First-principles data

crystal  functional  nearest-neighbour distance to Pd at the saddle point for the most facile hop [Å]  height above the topmost atom of the clean surface at the saddle point of the lowest-barrier hop [Å]  Bader charge at the saddle point of the lowest-barrier hop [e]  absolute value of the Hirshfeld-projected spin moment on the adatom, easiest-hop TS [Bohr magnetons]
a single Cr adatom on Pd(100)  DFT-PBEsol  2.34  1.73  0.71  3.91